First-principles data

orthorhombic Hf1 N4 Si2 (Imma, orthorhombic), keeping the GeSi₂N₄ lattice by PBE0 => calculated minimum direct band gap 2.477 eV
tetragonal Al2 As1 In1 P2 (I-4m2, tetragonal) by PET-OMat-S (machine-learned potential) (remark: without LO-TO splitting) => ω_max(Γ) 412 cm⁻¹